Computed values

Cd₂HgSSe₂ (No. 36) by Stillinger-Weber (force field) → min. optical phonon freq. at Γ (imag. as negative) 64.88 cm^-1